compound  space group  theory  result
TaNb2Ru5  Pbam, no. 55  r2SCAN meta-GGA  C11 448 GPa; C12 173 GPa; C13 199 GPa; C22 429 GPa; C23 191 GPa; C33 383 GPa
LiMgIn2Br5  Cmc2_1, no. 36  r2SCAN+rVV10  hull distance 35 meV atom⁻¹; crystal binding energy relative to isolated atoms 3.04 eV atom⁻¹; D_calc 4.25 g/cm3
Nd3AgSiS7  P6_3, no. 173  r2SCAN shifted to the HSE06 gap  n_∞ 2.56; clamped-ion dielectric permittivity ε(∞) 6.55; real refractive index (589 nm) 2.71; long-wavelength refractive-index anisotropy 0.044; optical anisotropy Δn (589 nm) 0.061; Abbe's number 13
B2 VRu  -  r2SCAN meta-GGA  C11 376 GPa; C12 187 GPa; C44 104 GPa
Nb6O13  C2/m, no. 12  r2SCAN meta-GGA  C44 44.3 GPa; C55 50.7 GPa; C66 42.5 GPa; C15 -3.0 GPa; C25 4.6 GPa; C35 -5.9 GPa
Rb3Ga(IO3)6  P-1, no. 2  r2SCAN meta-GGA  hull distance 2 meV atom⁻¹; crystal binding energy relative to isolated atoms 3.10 eV atom⁻¹; D_calc 4.80 g/cm3; energy of formation including the spin-orbit interaction -0.812 eV atom⁻¹
C7H6K3N3O4PbS3  P21/m  r2SCAN+rVV10  occupation n_2p per C atom 2.3; occupied C 2p band center relative to the valence band maximum -4.61 eV; occupation n_2p per O atom 4.7; occupied O 2p band center relative to the valence band maximum -3.52 eV; occupation n_2p per N atom 3.7; occupied N 2p band center relative to the valence band maximum -2.90 eV
Tl3LaTm2Te6  C2/m, no. 12  r2SCAN+rVV10  enthalpy of formation -1.24 eV atom⁻¹
Rb2LiNp3S8  P1, no. 1  r2SCAN+rVV10  abs(m_spin) on S (SOC) 0.10 μB; total spin magnetic moment with spin-orbit coupling 7.62 μB per formula unit
La2Rh2O7  Fd-3m, no. 227  r2SCAN meta-GGA  average Bader volume of La 17.4 Å3; average Bader volume of Rh 11.5 Å3; average Bader volume of O 12.2 Å3
Rb2MnF5  P4/mmm  r2SCAN+U  zz component of the Rb electric-field-gradient tensor in its principal axis system 5.30 ×10²¹ V/m²; rubidium electric field gradient (EFG) asymmetry parameter 0.09; size of the Rb NMR quadrupolar coupling C_Q 17.1 MHz; position of the highest-frequency peak in the rubidium NQR spectrum 8.56 MHz; zz component of the Mn electric-field-gradient tensor in its principal axis system -6.64 ×10²¹ V/m²; manganese electric field gradient (EFG) asymmetry parameter 0.00
Bi3B7O12  P-1, no. 2  r2SCAN meta-GGA  hole effective mass m_h* at 6° from [010] 0.42 m0; hole effective mass m_h* at 13° from the (100) normal 3.9 m0
Sr2SnBiN  P4/mmm, no. 123  r2SCAN+rVV10  enthalpy of formation -0.72 eV atom⁻¹
dirubidium oxalate  P2_1/c, no. 14  r2SCAN meta-GGA  enthalpy of formation -1.66 eV atom⁻¹
K2ZnSnTe4  I-42m  r2SCAN+rVV10  energy spacing of the two uppermost valence bands 0.05 eV
Ag2AuSbS4  Pmn2_1, no. 31  r2SCAN meta-GGA  C11 103 GPa; C12 32.0 GPa; C13 15.7 GPa; C22 56.6 GPa; C23 24.4 GPa; C33 53.0 GPa
Rb2Ge2Se5  C2/c, no. 15  r2SCAN+rVV10 shifted to the HSE06 gap  refractive index at 589 nm at 17° to the c axis 2.38; refractive index along the b axis at 589 nm 2.42; refractive index at 589 nm in a direction 34° from the a axis 2.44
NaV3O7  C2, no. 5  r2SCAN+U  hull distance 9 meV atom⁻¹; D_calc 3.44 g/cm3
MgAg5Au5  P-1, no. 2  r2SCAN meta-GGA  N(E_F) 0.24 per eV per atom
Y2Fe5C4  Fmmm, no. 69  r2SCAN meta-GGA  enthalpy of formation -0.03 eV atom⁻¹
La2Rh3AuAs4  P-4m2, no. 115  r2SCAN meta-GGA  colour parameter L* 71; redness (a*) -1; CIE b* 0.00; chroma (C*_ab) 1
SrHfTe3  C2, no. 5  r2SCAN+rVV10  hull distance 96 meV atom⁻¹; crystal binding energy relative to isolated atoms 4.54 eV atom⁻¹; D_calc 5.96 g/cm3; energy of formation including the spin-orbit interaction -1.302 eV atom⁻¹
RbLiTeO4  I-4, no. 82  r2SCAN meta-GGA  distance between the nearest tellurium and oxygen atoms 1.82 Å; distance between the nearest lithium and oxygen atoms 1.94 Å; distance between the nearest rubidium and oxygen atoms 2.92 Å
Mg2HfPd2  Cmmm, no. 65  r2SCAN meta-GGA  wavelength of the dip in reflectivity 430 nm; R at the reflectance dip 40 %